Compound  Symmetry  System  Theory  Result  experimental value
Cu₃Na₃OTe₂  P31m  -  r²SCAN  calculated density 4.80 g/cc; formation energy with respect to competing phases 177 meV/atom; atomization energy per atom 3.12 eV per atom  -
CaAg2Ge2  I4/mmm  -  r²SCAN  calculated density 6.54 g/cc; formation energy with respect to competing phases 15 meV/atom; atomization energy per atom 3.44 eV per atom; density of states at the Fermi energy 0.27 per eV per atom  -
ThPtBi  F-43m  -  PBEsol  calculated density 13.15 g/cc; density of states at the Fermi energy 1.12 per eV per atom  -
Bi₃YK₆  Imm2  -  r2SCAN+rVV10  calculated density 3.91 g/cc; atomization energy per atom 2.20 eV per atom  -
MoErC₂  Pnma  -  r²SCAN  calculated density 9.40 g/cc; formation energy with respect to competing phases 20 meV/atom; density of states at the Fermi energy 0.35 per eV per atom  -
Al₈Os₃MoPa₂  Cmcm  -  r²SCAN  calculated density 9.51 g/cc; formation energy with respect to competing phases 103 meV/atom; atomization energy per atom 5.54 eV per atom; density of states at the Fermi energy 0.62 per eV per atom  -
MgNa₂SiO₄  Pna2₁  -  r²SCAN  calculated density 2.67 g/cc; formation energy with respect to competing phases -7 meV/atom; atomization energy per atom 5.15 eV per atom  -
PdHgCl₆  P4₂/m  treated as non-magnetic  r2SCAN+rVV10  calculated density 4.62 g/cc; atomization energy per atom 2.33 eV per atom  -
CaBeAl3  I4mm  -  r²SCAN  calculated density 2.36 g/cc; formation energy with respect to competing phases 2 meV/atom; density of states at the Fermi energy 0.21 per eV per atom  -
GaTlNH  P3m1  -  HSE06+D3  calculated density 7.97 g/cc; formation energy with respect to competing phases 228 meV/atom  -
Li8BaZn  P-6  -  PBEsol  calculated density 1.80 g/cc; density of states at the Fermi energy 0.63 per eV per atom  -
HfSrAs₂  R3̄m  -  HSE06  calculated density 7.01 g/cc  -
cubic double perovskite strontium zinc tungstate  -  -  r2SCAN+rVV10  calculated density 6.96 g/cc; formation energy with respect to competing phases 12 meV/atom; atomization energy per atom 5.86 eV per atom  -
Co₂LiKO₄  R3̄m  -  r2SCAN+rVV10  calculated density 5.07 g/cc; atomization energy per atom 4.61 eV per atom  -
N3Br  Pm  -  r²SCAN  calculated density 1.89 g/cc; formation energy with respect to competing phases 861 meV/atom; atomization energy per atom 3.07 eV per atom  -
K4BaP2S  I4/mcm  -  r²SCAN  calculated density 2.67 g/cc; formation energy with respect to competing phases 80 meV/atom; atomization energy per atom 2.77 eV per atom  -
rock-salt SnTe  Fm-3m  no spin  r²SCAN  calculated density 6.33 g/cc; atomization energy per atom 3.03 eV per atom  SnTe (Fm-3m): density = 6.478 g/cm³, cohesive energy = 568 kJ/mol, or 2.94 eV per atom (heats of formation)
Ca₅B₃O₉F  Cm  -  r²SCAN  calculated density 2.91 g/cc; formation energy with respect to competing phases 4 meV/atom; atomization energy per atom 6.31 eV per atom  -
Tl₂Yb₃H₂  I4/mmm  -  r²SCAN  calculated density 10.78 g/cc; atomization energy per atom 2.76 eV per atom; density of states at the Fermi energy 0.691 per eV per atom  -
PdK₃H₃  P4/mbm  -  r2SCAN+rVV10  calculated density 2.66 g/cc; formation energy with respect to competing phases 12 meV/atom; atomization energy per atom 2.32 eV per atom  -
MoTi  Fd3̄m  -  PBE  calculated density 7.46 g/cc; formation energy with respect to competing phases 25 meV/atom; atomization energy per atom 5.86 eV per atom; density of states at the Fermi energy 1.69 per eV per atom  -
BaTe₂O₅  P2₁2₁2₁  -  r²SCAN  calculated density 5.44 g/cc; atomization energy per atom 4.28 eV per atom  -
BeZn₇Si₄O₁₆  P2  -  r²SCAN  calculated density 4.56 g/cc; formation energy with respect to competing phases 34 meV/atom; atomization energy per atom 5.12 eV per atom  -
CaTm2S4  Pnma  -  r²SCAN  calculated density 5.25 g/cc; formation energy with respect to competing phases -12 meV/atom  density = 5.25 g/cm³ (orthorhombic)